First-principles data

[r2SCAN] Na3Pt4Ge4 (space group I-43m): mean Bader charge (Na) = 0.84 e, mean Bader charge (Pt) = -1.01 e, mean Bader charge (Ge) = 0.38 e
[r²SCAN+U] Rb3UI2Cl6 (space group C2/m): mean Bader charge (Rb) = 0.87 e, mean Bader charge (U) = 2.53 e, mean Bader charge (I) = -0.78 e, mean Bader charge (Cl) = -0.60 e